PBEsol run on IrPtCu in C2/m, #12 finished: calculated band gap = 0.00 eV
SevenNet-0 (machine-learned potential) run on Ti₆AlSn in P6̄m2, #187, 1:1 superlattice finished: Debye temperature from elastic constants = 231.3 K
r2SCAN run on ordered YTa₀.₅Nb₀.₅O₄ in P2/c, #13, 2:2 superlattice finished: mean interatomic distance between niobium and its 4 nearest neighbouring atoms = 1.891 Å, mean interatomic distance between tantalum and its 4 nearest neighbouring atoms = 1.903 Å
HSE06 run on ordered AlSb₀.₅As₀.₅ in P6̄m2, #187, 1:1 superlattice finished: volume = 20.5 A^3/atom
r2SCAN+rVV10 run on CoNi₃Se₂S₂ in Cmm2, #35, 1:1 superlattice finished: D(E) averaged from about 0.4 eV below to about 0.4 eV above EF = 0.669 states/eV per atom, spin polarization ratio near the Fermi energy = 27.69 %, largest atomic spin magnetic moment = 1.538 μB, orbital magnetic moment μL of the most magnetic species = 0.055 μB
HSE06 run on Mn₂SSe₂, 2D sheet, bilayer, 180° twist, Se on top of S finished: D(E) averaged from about 0.2 eV below to about 0.2 eV above EF = 0.194 states/eV per atom, spin polarization ratio near the Fermi energy = 100 %, largest atomic spin magnetic moment = 4.220 μB
PET-OMat-S (machine-learned potential) run on A15 Mo₃Si in Pm3̄n, #223 finished: formation energy from the elements = -0.33 eV per atom [experiment: formation enthalpy -113 kJ/mol]
r2SCAN run on ScTlCu₂O₄ in P6̄m2, #187, 2:2 superlattice finished: D(E) averaged from about 0.4 eV below to about 0.4 eV above EF = 0.359 states/eV per atom
r2SCAN run on Co₄Ni₄N in I4/mmm, #139, 1:1 superlattice (remark: doubtful: it includes the strain energy of another functional's geometry) finished: formation energy from the elements = 0.06 eV per atom
N12-SX run on Rb₂CuAuC₄ in P4/mmm, #123, 2:2 superlattice finished: calculated band gap = 2.83 eV
mBEEF run on PdPtB in Pmn2₁, #31, 1:1 superlattice finished: D(E) averaged from about 0.4 eV below to about 0.4 eV above EF = 0.254 states/eV per atom
r2SCAN-L run on MoWCr2Ni2 in Imm2, 1 + 1 superlattice finished: D(E) averaged from about 0.4 eV below to about 0.4 eV above EF = 1.143 states/eV per atom